First-principles data

formula; symmetry; case; method; remark; result
monoclinic CuNiTe; C2/m; -; r2SCAN+rVV10; -; volume per atom 17.5 Å3/atom
monoclinic CuGaTeS; Cc; Tm-for-Cu substitution, in the growth that favours it most; r2SCAN with HSE06 band edges; further charges may be stable; E_form (EF at midgap) 2.92 eV